DFT results

Formula & Symmetry & Case & Theory & Remark & Result \\
\hline
polar orthorhombic zirconia & - & (100)-oriented surface, 7.9 Å thick & DFT (PBE) & doubtful: a label or description may not fit the structure that was computed & IP 7.05 eV \\
Ta$_3$TiC$_4$ & No. 221 & B$_\text{C}$ defect (next to 6 Ta), site fraction 1/16 & r2SCAN meta-GGA & - & density of electronic states g(E) within roughly 0.4 eV on either side of the Fermi level 0.287 states/eV per atom \\
Hf$_3$CN$_2$ & No. 164 & P$_\text{C}$ defect, site fraction 1/4 & DFT (PBEsol) & - & density of electronic states g(E) within roughly 0.4 eV on either side of the Fermi level 0.284 states/eV per atom \\
SnPtS$_2$Se$_2$ & No. 12 & - & HSE06@PBE & - & calculated VBM–CBM gap 0.81 eV \\
half-Heusler LiCdAs & F-43m & (110) surface, 4.5 Å film & DFT (PBE) & - & IP 4.31 eV \\
ordered AlP$_{0.5}$As$_{0.5}$ & No. 166 & (11$\bar{2}$0)-oriented surface, 5.5 Å thick & DFT (PBE) & - & density of electronic states g(E) within roughly 0.2 eV on either side of the Fermi level 0.570 states/eV per atom \\
gallium phosphide & - & (110) film, ≈8 Å thick, P → As substitution at the outermost P sites & vdW-DF-C09 & - & IP 5.00 eV \\
NiAgAl$_2$ & No. 166 & (11$\bar{2}$0)-oriented surface, 7.0 Å thick & DFT (PBEsol) & - & surface energy γ 1.45 J/m^2 \\